{"compound": "TaCo3", "space_group": "P63/mmc", "system": "(10-10) surface, 8.8 Å film", "method": "HSEsol", "calculated bandgap energy [eV]": 0.0}
{"compound": "Mg4In5Ga (110) surface", "space_group": "P4/mmm, tetragonal", "system": "9.1 Å slab", "method": "HSE06", "calculated bandgap energy [eV]": 0.0}